Computed values

When Ca4GeSe5 in I4 is calculated with PET-OMAD-S (machine-learned potential), the elastic stiffness constant C$_{44}$ is 21.40 GPa, the Poisson's ratio (Hill) is 0.233, the polycrystalline longitudinal elastic wave velocity v$_l$ is 4.594 km/s, the polycrystalline transverse sound velocity is 2.710 km/s and the Debye temperature from elastic wave velocities is 306.5 K.